amorphous 4:2:3 indium-gallium-zinc oxide, In atom (bonded to 5 O; 3.67 Å from the defect) at an O vacancy with one H 3.5 Å away (charge -1; as H on metal; the missing O was bonded to 3 In and 1 Zn; the metals nearest to the vacant site are In at 1.9 Å, In at 2.2 Å, In at 2.2 Å, In at 2.4 Å and Zn at 2.9 Å)
functional: r2SCAN
remark: not checked against measurements; a learned potential made the glass; it may ionize in a larger cell; metals trap two of the electrons, and in HSE06 such forms are almost never as stable as charge +1; without the cell's charged background, about 0.2 eV higher per unit of positive charge; with the core hole its sign may differ
In 1s BE shift (initial state only) vs. mean In BE of the defect-free film: -0.18 eV
initial-state In 1s core-level binding energy shift relative to the same atom in the defect-free structure: -0.14 eV

a-InZnO (In:Zn = 5:1), In atom (bonded to 6 O; 2.61 Å from the defect) (the lower in shift of 2 such) at interstitial H (charge -1; as a hydroxyl; nearest metals Zn at 2.5 Å, In at 2.6 Å, In at 2.6 Å, In at 2.7 Å and In at 3.1 Å)
functional: r2SCAN
remark: not checked against measurements; a learned potential made the glass; it may ionize in a larger cell; metals trap two of the electrons, and in HSE06 such forms are almost never as stable as charge +1; includes a lasting rearrangement of the glass; without the cell's charged background, about 0.2 eV higher per unit of positive charge; with the core hole its sign may differ
In 1s BE shift (initial state only) vs. mean In BE of the defect-free film: 0.04 eV
initial-state In 1s core-level binding energy shift relative to the same atom in the defect-free structure: 0.08 eV